Computed values

Calculations on a substrate-free film with 6 layers of cations cut parallel to (100) from a theta-phase Al2O3 crystal (C2/m) (Miller indices referred to a 11.8 × 2.9 × 5.6 Å cell, under -2% biaxial strain, clean surfaces) with r2SCAN+rVV10 (remark: not checked against measurements) yield an effective CN in cation plane 1, numbered from the surface inward and averaged over both faces of 4.5, an effective CN in cation plane 2, numbered from the surface inward and averaged over both faces of 4.9 and an effective CN in cation plane 3, numbered from the surface inward and averaged over both faces of 4.9. Calculations on the elementary step CH3NH* + * → CH2NH* + H* on Ru(10-11) with RPBE//rev-vdW-DF2 yield an ETS − EIS, with the adsorbed reactant as initial state of 0.71 eV. Calculations on Zn/Zr co-doped zinc-blende AlN (25% Zn and 25% Zr, as fractions of cation sites) (no applied stress, one SQS realization with cell contents Al24Zn12Zr12N48) with r2SCAN+rVV10 (remark: not checked against measurements) yield a relative energy (wurtzite phase = 0) of 61.9 meV per formula unit. Calculations on an H atom (neighbours Zn at 1.73 Å (which has 4 O), Zn at 1.76 Å (3 O); nearest O at 2.38 and 2.59 Å) at interstitial H (charge 0; as H on metal; nearest metals Zn at 1.7 Å, Zn at 1.8 Å, Ga at 2.6 Å, Ga at 3.3 Å and Zn at 3.3 Å) in low-density amorphous structure of InGaZnO4 at 5.53 grams per cubic centimetre with r2SCAN (remark: a learned potential made the glass; this form is never the stable one in HSE06) yield a spin-up minus spin-down s-electron count in the atomic PAW sphere of 0.155 electrons.